{"formula": "La2Rh4InSn3", "sg": "P-4m2", "xc": "DFT-r2SCAN", "orbital-resolved DOS at EF for Sn 5p (eV⁻¹ per Sn atom)": 0.48}
{"formula": "Au2Al", "sg": "Cmc21", "xc": "DFT-r2SCAN", "worst-axis ρ0λ [×10⁻¹⁶ Ω m²]": 30.8}
{"formula": "LiSr2OsN4", "sg": "P21/m", "xc": "DFT-r2SCAN", "NN Os–N separation [angstrom]": 1.81, "NN Li–N separation [angstrom]": 1.98, "NN Sr–N separation [angstrom]": 2.61}
{"formula": "SrSnF4", "sg": "P4/mmm", "xc": "DFT-r2SCAN", "electron band mass [m_0]": 0.52}